DFT results

We ran r²SCAN on K$_{4}$HF$_{3}$ [P4/mmm] and found that its computed smallest direct gap is 4.814 eV.
We ran HSE on yttrium sesquioxide [R$\bar{3}$c] and found that its computed smallest direct gap is 6.216 eV. In experiments on Y2O3 (Ia-3), the band gap is 5.6 eV (approximate).